Simulation summary

BEEF-vdW on rescaled rev-vdW-DF2 geometries gives interstitial C in the Rh(111) subsurface (most stable subsurface site at depths of 2.15 to 4.3 Å, 1.8 C per nm²) (remark: the same calculation in rev-vdW-DF2 missed its lab check on pure metals) a reaction energy for CH₄(g) → C(absorbed) + 2 H₂(g) (negative if exothermic) of 2.14 eV and an energy referenced to carbon adsorbed on the surface of 0.61 eV.
r2SCAN+rVV10 gives the reaction AsH3(g) → AsH2* + H* (dissociative adsorption) at the two atoms of one dimer (bare Ge and bare Ge) on biaxially strained (−1.5%) clean Ge(001)-(2×1) (in-plane supercell area 2.48 nm²) a d(As-Ge) of the new bond, product of 2.44 Å and a d(H-Ge) of the new bond, product of 1.54 Å.
r2SCAN on HSE06 geometries predicts that a C atom occupying an Al lattice site in 2H-AlN (charge 0, spin 1/2, about Cs symmetry, nucleus: Al with 4 N at 1.85 to 1.99 Å, 3.06 Å from the atom with the most spin, mean of 2 alike) has a quadrupole coupling constant CQ(²⁷Al) of 6.83 MHz and a N↑ − N↓ in the atom's Voronoi cell of 0.012 electrons.
HSE06 on r2SCAN geometries gives an In atom (neighbours O at 2.07, 2.08, 2.16, 2.41 and 2.61 Å; H at 1.92 Å; nearest metal Zn at 3.24 Å; 1.92 Å from the defect) at an O vacancy holding one H (charge +1; as H on metal; the missing O was bonded to 3 In; nearest metals In at 2.0 Å, In at 2.0 Å, In at 2.2 Å, Ga at 3.5 Å and Zn at 3.7 Å) in amorphous mixed oxide of indium, gallium and zinc in the atomic proportions 3:1:2 (remark: such values missed their lab check, which had only other elements; a learned potential made the glass; the sign means little, as η is near 1) a quadrupole coupling constant C_Q of ¹¹⁵In of -145 MHz and an asymmetry ηQ of the quadrupole coupling tensor of 0.87.
r2SCAN+rVV10 predicts that a top Hf atom (originally bonded to 5 F and 1 O) carrying 1 TMEDA (TMEDA = tetramethylethylenediamine) on amorphous HfO₂ with 6.7 F/nm² (1.19 nm² slab cell) (remark: a state may be metastable; one patch of a glass that a learned potential made; the surface is metastable, as it has a lower form) has an atoms-in-molecules (AIM) Bader charge of Hf of 2.73 e, a total Bader charge on the ligands of 0.23 e, an outward displacement of the Hf atom of 0.10 Å, a bond length from the Hf atom to its nearest bonded surface atom of 1.92 Å and a residual coordination number of the Hf atom to the surface of 5.
HSE06 (relaxed in HSE06) predicts that one added water molecule (whole or as two hydroxyls) in amorphous In-Ga oxide (In:Ga = 1:2) (at a site beside a void where it rests at charge 0 as two hydroxyls, with O bonded to Ga at 1.97 Å, In at 2.20 Å, In at 2.64 Å, and O bonded to Ga at 1.90 Å, Ga at 1.97 Å) (remark: a learned potential made the glass; not checked against measurements, and a related check on crystals missed; one site in one model) has a total energy of the two-hydroxyl configuration minus that of the molecular configuration of -1.24 eV.
r²SCAN predicts that diffusion of the Co self-interstitial along the coincidence interface of B20 CoSi(001) with bcc Ta(110) (matched at 6:15 surface cells, rotated by 1°, Ta strained by 2.7% and -3.2%) (remark: this method missed its lab check; an idealized interface; the host has moments that may be an artifact; not relaxed in its magnetic state; the interface was relaxed in a higher electronic state) has a segregation energy of the defect from the CoSi lattice interior (negative = trapped at the boundary) of -4.19 eV.
r²SCAN gives V_O containing one H in amorphous In_1Ga_4Zn_1O_x (q = +1, H–Ga = 1.56 Å, nearest O at 2.83 Å from H) (remark: a learned potential made the glass; this method's wavenumbers just missed their lab check) a highest harmonic vibrational frequency of H of 1881 cm-1 and a net atomic charge of H from Bader analysis of -0.40 e.
HISS gives one absorbed water molecule (undissociated or split into a hydroxyl pair) in amorphous InGaZnO₄ at a reduced mass density of 5.24 g/cm³ (mean over sites beside voids) (remark: a learned potential made the glass; not checked against measurements, and a related check on crystals missed) a total energy of the two-hydroxyl configuration minus that of the molecular configuration of -0.37 eV.
rev-vdW-DF2//r2SCAN+rVV10 predicts that the reaction Ga(hfac)3* → Ga vacancy + Ga(hfac)3(g) at a top Ga atom (originally bonded to 5 F) on (011̄2) GaF₃ at the fivefold site (2.01 nm² slab cell) (remark: not checked against measurements; a state may be metastable; crowded by its periodic images) has an energy to desorb the etch product of 1.49 eV.
r²SCAN gives an O atom (bonded to 1 In and 3 Zn; 3.73 Å from the defect) at an O vacancy holding two H (charge +2; as one H on metal and a hydroxyl; the missing O was bonded to 2 In and 2 Zn; nearest metals In at 2.2 Å, In at 2.6 Å, Zn at 2.7 Å, Zn at 3.0 Å and In at 3.8 Å) in amorphous mixed oxide of indium, gallium and zinc in the atomic proportions 2:1:2 (remark: such values missed their lab check; a learned potential made the glass; the structure isn't a minimum in HSE06; the sign means little, as η is near 1) a C_Q(¹⁷O) of -1.88 MHz and an asymmetry ηQ of the quadrupole coupling tensor of 0.95.
r2SCAN on HSE06 geometries predicts that an As atom occupying a N lattice site in beta-Si₃N₄ (No. 176) (q = +1, S = 1/2, 3-fold coordinated N site with a mean Si–N distance of 1.73 Å, approximate C_3h symmetry) (remark: this charge is never the stable one) has a net spin magnetization summed over all As sites of 0.60 electrons, a net spin magnetization summed over all N sites of 0.36 electrons and a net spin magnetization summed over all Si sites of 0.04 electrons.
CCSD(T)//ωB97X-D3(BJ) predicts that the vapor-phase elimination of atomic I from SiHBr₂I to give SiHBr₂ (remark: not checked against measurements) has a dissociation energy at 0 K of 3.02 eV.
r2SCAN+rVV10 gives the polar Pca2₁ phase of ZrO₂ with 3.12 cat.% Ba and compensating vacancies on 1.56% of O sites ((001)-oriented film at +1% epitaxial strain, biaxial, one Zr₃₁BaO₆₃ special quasirandom structure, uniform switching through the t-phase) (remark: the tetragonal structure is no minimum here, so the path may pass by others) a mean anion–cation relative displacement of 0.488 Å and a path-averaged Z* per anion of -1.94 e.
harmonic transition-state theory on RPBE//rev-vdW-DF2 predicts that the reaction CH3CH2CH2CH3* → CH3CH2CH2CH2* + H* on Si-terminated NbSi2(10-12) (remark: the surface itself rearranges; the reactant is unbound in this method, so this means little) has a log10 of the rate constant of the forward reaction in s⁻¹ at 200 °C of -2.3, a log10 of the rate constant of the forward reaction in s⁻¹ at 300 °C of 0.1 and a log10 of the rate constant of the forward reaction in s⁻¹ at 400 °C of 1.8.
LAK on r2SCAN geometries gives an O atom (bonded to 2 In and 1 Ga; to 3 In and 1 Ga without the defect; 3.78 Å from the defect) at interstitial H (charge -1; as a hydroxyl; nearest metals Ga at 2.4 Å, In at 2.6 Å, In at 2.7 Å, Ga at 2.8 Å and Ga at 2.9 Å) in amorphous oxide of In and Ga in the atomic ratio 1:1 (remark: such values missed their lab check; a learned potential made the glass; the structure isn't a minimum in HSE06; metals trap two of the electrons, and in HSE06 such forms are almost never as stable as charge +1; includes a lasting rearrangement of the glass; the sign means little, as η is near 1) a C_Q(¹⁷O) of -2.68 MHz.
r2SCAN+rVV10 predicts that the etch step (*Si)SiCl3 + Cl(g) → *Si• + SiCl4(g) (Cl• breaking the last Si-Si back bond; once the site has reacted with 2 Cl2) on (2×1)-reconstructed Si(100) carrying one Cl on every dimer atom (1.18 nm² slab cell) (remark: this method missed its lab check on barriers; includes the strain of a crowded layer; semilocal DFT tends to lower or remove radicals' barriers) has an activation energy from the adsorbed state of 0.44 eV.
r2SCAN+rVV10 predicts that one Xe atom on free-standing monolayer h-BN with a ten-atom hole (two fused rings) whose 8 rim atoms each carry one H (the relaxed defect's two sides differ, and one is called the upper, in its physisorption well on the upper side) has a calculated Γ–Γ electronic gap with 94 membrane atoms per supercell of 4.91 eV.
B2GP-PLYP-D3(BJ)//ωB97X-D3(BJ) gives the gas-phase dissociative ionization e⁻ + ZnCp2 → ZnCp⁺ + Cp + 2 e⁻ (remark: not checked against measurements) a thermochemical threshold at 0 K of 10.09 eV.
r2SCAN ΔSCF on r2SCAN+rVV10 geometries predicts that a C atom (bonded to 3 H and N; one of 6 alike) of intact adsorbed SiH(NMe2)3 on bare CoSi2(111), ending in a Si-Co-Si trilayer (coverage 0.91 per nm²) (remark: not checked against measurements; at best metastable, as a reacted form is lower) has an initial-state part of the C 1s shift (relative to C bonded to 3 H and N in gaseous SiH(NMe2)3, after adding the adsorbate-free surface's work function) of 2.48 eV.
HSE06 gives a Re atom occupying a C lattice site in 4H-SiC (No. 186) (2a site, 4-fold coordinated by Si, average neighbour distance 1.89 Å, with elemental reservoirs) (remark: a hybrid suits this metal reservoir poorly; not checked against measurements) a defect formation energy of the -1 charge state for EF at the valence band edge of 10.35 eV.
scalar-relativistic CCSD(T) gives an isolated neutral Ni–Sb atom pair (lowest-energy electronic solution found, vs. two non-interacting atoms) (remark: not checked against measurements) an interaction energy at a separation of 2.2 Å of -1.546 eV.
r2SCAN-D4//ωB97X-D3(BJ) gives the gas-phase dissociative electron attachment e⁻ + PHEt → PEt + H⁻ (remark: not checked against measurements) a thermochemical threshold at 0 K of 2.49 eV.
RPBE//r2SCAN+rVV10 predicts that a full inhibitor layer of butylphosphonic acid (bound by BuPO3H2 → PC4H10O3* + ½ H2) on bare Pt(111) surface (surface cell area 1.67 nm², 4.8 molecules nm⁻²) (remark: r2SCAN+rVV10 missed its lab check on layers' densities and losses; the full layer is bonded otherwise than a lone molecule) has a mean per-molecule reaction energy (ΔE) of 0.64 eV and a reaction energy of putting back the most weakly held molecule of 1.42 eV.